SiO2 on Si(001) (model 3), Si atom (bonded to 3 O at 1.63 to 1.66 Å and 1 Si at 2.39 Å; 1.8 Å from the defect's centre; 0.1 Å into the amorphous SiO2 from the interface) at a Si vacancy (charge +1; spin moment 1 μB; 0.6 Å into the Si from the interface) in a stack by hybrid DFT (HSE06) (remark: one small model of the interface; includes a wider rearrangement of the stack; atoms move off their sites; not converged with the cell's size) → q_Si (IAO, ground state) 1.48 e